Calculated properties

Q: What does r2SCAN molecular dynamics give for the recoil ejection of SiF2(OH) from the surface of α-cristobalite SiO₂(101) with 4.9 F per nm², after adding 3.7 HF per nm² (SiF₂(OH) launched as a whole along the outward normal, its Si having 1 bond to surface O and lying 1.03 Å below the outermost atom, 1.63 nm² surface cell, T = 0 K) (remark: not checked against measurements)?
A: The outward kinetic energy left to the SiF2(OH) once it has escaped (estimated after a recoil of 13.49 eV) is 0.69 eV and the outward kinetic energy left to the SiF2(OH) once it has escaped (estimated after a recoil of 15.12 eV) is 3.19 eV.